Simulation summary

W5SiB18 (space group P3m1), Si as a dilute alloying solute by r2SCAN meta-GGA (remark: with the Si on B) -> dopant solution energy at the solubility limit 2.80 eV
Ti16Fe15Ge (space group Fm-3m), Ge as a dilute alloying solute by r2SCAN meta-GGA (remark: with the Ge on Ti) -> dopant solution energy at the solubility limit 1.32 eV